Simulation summary

| Formula | Symmetry | Case | Functional | Shortest Pd–S bond length, q = +2 [Å] | Shortest Pd–Ge bond length, q = +1 [Å] | Shortest Pd–S bond length, q = 0 [Å] |
|---|---|---|---|---|---|---|
| Ge4Se3S | P-1, No. 2 | palladium in an interstitial position, chemically ordered alloy | hybrid DFT (HSE06) | 2.36 | 2.36 | 2.29 |